| formula | case | theory | remark | ⁷¹Ga quadrupolar coupling constant C_Q [MHz] | asymmetry parameter η of the electric field gradient tensor |
|---|---|---|---|---|---|
| amorphous In-Ga-O with In:Ga = 1:5 | Ga atom (bonded to 4 O; 2.92 Å from the defect) at an O vacancy holding one H (charge -1; as H on metal; the missing O was bonded to 3 Ga; nearest metals Ga at 1.8 Å, Ga at 1.8 Å, Ga at 2.0 Å, Ga at 3.3 Å and Ga at 3.6 Å) | r²SCAN | such values missed their lab check; a learned potential made the glass; metals trap two of the electrons, and in HSE06 such forms are almost never as stable as charge +1 | -25.6 | 0.73 |